Simulation summary

Crystal	Space group	Method	Remark	Highest-frequency Γ mode without LO–TO splitting [cm-1]
Cs2NaZnF6	Fm-3m	HSE06 hybrid DFT	without LO-TO splitting	395